DD-PBE0 on HSE06 geometries predicts that a Zn–Cd defect pair (Zn_Ga–Cd_Ga) in gallium nitride (charge -1, spin 1/2, about C1 symmetry, nucleus: Ga with 4 N at 1.91 to 1.95 Å, 1.91 Å from the atom with the most spin) (remark: the isotropic part lacks core polarization) has an isotropic ⁶⁹Ga hyperfine coupling a of -80.5 MHz and an axial ⁶⁹Ga hyperfine coupling b (A∥ = a + 2b) of -1.46 MHz.